{"compound": "MgPt₃O₆", "space_group": "Cmmm", "method": "DFT (PBEsol)", "elastic-constant Debye temperature TD [K]": 400.3}
{"compound": "ordered WTaS₃.₅Se₀.₅", "space_group": "P3m1", "method": "r²SCAN+D3(BJ)", "formation energy from the elements [eV per atom]": -1.07}
{"compound": "RbSnH", "space_group": "P2₁/m", "method": "PET-MAD-S 1.6 (machine-learned potential)", "atomic volume [Å³ per atom]": 30.6}
{"compound": "VZnBr₄", "space_group": "C2/m", "method": "DFT (LDA)", "remark": "not the ground state; doubtful: it includes the strain energy of another functional's geometry", "formation energy from the elements [eV per atom]": -1.03}
{"compound": "GeSi6C", "space_group": "P3m1", "system": "+0.5% biaxial strain in the (0001) plane", "method": "hybrid DFT (HSE06)", "calculated band gap [eV]": 0.00}
{"compound": "SrAgAsO4", "space_group": "Cmcm", "method": "vdW-DF-cx", "formation energy from the elements [eV per atom]": -1.73}
{"compound": "Al₂HfZn₃", "space_group": "P4/mmm", "method": "DFT (r2SCAN)", "electronic DOS in a window of about ±0.2 eV centered on the Fermi energy [states/eV per atom]": 0.370, "unscreened plasma energy averaged over polarisation directions [eV]": 6.389, "ωp (basal plane) [eV]": 7.595, "intraband plasma frequency ωp (E ∥ c) [eV]": 2.659, "⟨ρλ⟩ (orientational average) [10⁻¹⁶ Ω m²]": 11.86, "ρλ figure of merit for basal-plane transport [10⁻¹⁶ Ω m²]": 8.645}
{"compound": "FeAl2Si", "space_group": "P63/mmc", "method": "DFT (r2SCAN)", "electronic DOS in a window of about ±0.2 eV centered on the Fermi energy [states/eV per atom]": 0.300}
{"compound": "Ta₃Mo₅", "space_group": "Cmmm", "method": "rev-vdW-DF2", "formation energy from the elements [eV per atom]": -0.16}
{"compound": "Pd₉Cd₂In", "space_group": "P3̄m1", "method": "DFT (r2SCAN)", "formation energy from the elements [eV per atom]": -0.35}
{"compound": "strontium monoxide", "space_group": "P6₃/mmc", "method": "AM05", "calculated band gap [eV]": 2.78, "experiment": "SrO (Fm-3m): band gap = 5.8 eV"}
{"compound": "ordered Zn₀.₅Cd₀.₅SnP₁.₅Sb₀.₅", "space_group": "P1", "system": "lattice parameters set to MgZnSn₂P₃Sb values", "method": "PBE0", "calculated band gap [eV]": 1.58}
{"compound": "Na₃CuCl₄", "space_group": "I4̄2m", "method": "DFT (r2SCAN)", "formation energy from the elements [eV per atom]": -1.62}
{"compound": "SnTe₃", "space_group": "P4/mmm", "method": "DFT (r2SCAN)", "remark": "without LO-TO splitting", "ω_max(Γ) [cm^-1]": 143}
{"compound": "HgF2", "space_group": "Fm-3m", "method": "PET-MAD-S 1.6 (machine-learned potential)", "formation energy from the elements [eV per atom]": -1.63, "experiment": "formation enthalpy = -400 kJ/mol (298 K)"}
{"compound": "D022 TaNi₃", "space_group": "I4/mmm", "system": "under biaxial strain of -2.4% in the (001) plane", "method": "DFT (PBEsol)", "electronic DOS in a window of about ±0.2 eV centered on the Fermi energy [states/eV per atom]": 0.369, "Fermi-surface average of vF [10⁵ m/s]": 4.432, "energy difference ΔE with respect to the unstrained lattice [meV atom⁻¹]": 17.66, "mean in-plane normal stress in the tension-positive convention [GPa]": -10.28}
{"compound": "BaRh₂Sn", "space_group": "R3̄m", "system": "uniaxially strained by -1.5% along [0001]", "method": "DFT (PBEsol)", "electronic DOS in a window of about ±0.2 eV centered on the Fermi energy [states/eV per atom]": 0.694, "Fermi-surface average of vF [10⁵ m/s]": 4.448, "energy difference ΔE with respect to the unstrained lattice [meV atom⁻¹]": 1.418, "σ_uniaxial (tensile > 0) [GPa]": -1.238}
{"compound": "Y₃Sb₂Te", "space_group": "P3̄m1", "method": "SG4", "electronic DOS in a window of about ±0.2 eV centered on the Fermi energy [states/eV per atom]": 0.295}
{"compound": "zirconium orthogermanate", "space_group": "I4₁/amd", "system": "under biaxial strain of -1% in the (001) plane", "method": "optB88-vdW", "energy difference ΔE with respect to the unstrained lattice [meV atom⁻¹]": 2.569, "mean in-plane normal stress in the tension-positive convention [GPa]": -3.460}
{"compound": "MnReAl₁₀", "space_group": "Imm2", "method": "DFT (r2SCAN)", "density [g/cm³]": 4.908, "avg. NN distance rNN [Å]": 2.630, "a [Å]": 8.126, "unit-cell edge length b [Å]": 9.070, "unit-cell parameter c [Å]": 4.691, "average bond length from Mn to its 12 closest atoms [Å]": 2.693}
{"compound": "TiNiGe", "space_group": "P4/nmm", "method": "DFT (PBEsol)", "formation energy from the elements [eV per atom]": -0.70}
{"compound": "paramontroseite vanadium(IV) oxide", "system": "under biaxial strain of +1.2% in the (010) plane", "method": "DFT (r2SCAN)", "remark": "without LO-TO splitting", "ω_max(Γ) [cm^-1]": 598, "experiment": "unstrained VO2 (low-temperature phase, P21/c): highest zone-centre phonon = 710 cm⁻¹ (infrared-active, E perpendicular to a_m, infrared spectroscopy)"}
{"compound": "Cu₅Ag", "space_group": "P6̄m2", "method": "DFT (r2SCAN)", "phonon-limited basal-plane resistivity at 300 K [μΩ-cm]": 2.821, "phonon contribution to the c-axis resistivity at 300 K [μΩ-cm]": 2.981, "dimensionless electron–phonon coupling λel-ph": 0.189, "300 K electron mean free path [nm]": 27.23}
{"compound": "TaB2", "space_group": "R-3m", "method": "DFT (PBEsol)", "remark": "without LO-TO splitting", "ω_max(Γ) [cm^-1]": 724}
{"compound": "ordered HgS₀.₄Se₀.₆", "space_group": "Imm2", "method": "SOGGA", "atomic volume [Å³ per atom]": 27.2}
{"compound": "HfTiN₂O", "space_group": "I4mm", "method": "PBEsol on HSE06 bands with spin–orbit coupling", "electron mobility averaged over all directions at 300 K [cm²/Vs]": 148.8, "300 K electron mobility parallel to the basal plane [cm²/Vs]": 222.5, "c-axis electron mobility μn (300 K) [cm²/Vs]": 1.177, "Tr(μh)/3 at T = 300 K [cm²/Vs]": 76.48, "μh (⊥ c, 300 K) [cm²/Vs]": 113.6, "hole mobility μh along [001] at 300 K [cm²/Vs]": 2.168}
{"compound": "NbAu₂Ag", "space_group": "P4/mmm", "method": "PET-OMAD-S (machine-learned potential)", "atomic volume [Å³ per atom]": 16.9}
{"compound": "zinc blende boron monophosphide", "system": "-3% (110) biaxial strain, out-of-plane dimension fixed", "method": "DFT (r2SCAN)", "avg. NN distance rNN [Å]": 1.911, "d_min(P–first shell) [Å]": 1.911, "largest P–ligand distance in the first coordination shell [Å]": 1.935}
{"compound": "Ba₄SrAu₂S₂O₆", "space_group": "C2/m", "method": "DFT (PBEsol)", "atomic volume [Å³ per atom]": 20.0}
{"compound": "Mo2PtAg", "space_group": "Pmm2", "method": "DFT (PBEsol)", "atomic volume [Å³ per atom]": 15.2}
{"compound": "ordered In₀.₇₅Ga₀.₂₅P₀.₂₅Sb₀.₇₅", "space_group": "Amm2", "method": "r²SCAN+D3(BJ)", "electronic DOS in a window of about ±0.4 eV centered on the Fermi energy [states/eV per atom]": 0.093}
{"compound": "BaPdSnSi2", "space_group": "I4mm", "method": "DFT (PBEsol)", "atomic volume [Å³ per atom]": 21.8}